DFT results

formula; space group; functional; remark; elastic constant C33 [GPa]; Poisson's ratio (Hill average)
K2MnF5; P4/mmm; PBEsol; "not the ground state; doubtful: two programs disagree under PBEsol"; 86.70; 0.330